Calculated properties

## ZnNi2PdSb4 in P2/m
MACE-MPA-0 (machine-learned potential) results
bulk elastic modulus: 90 GPa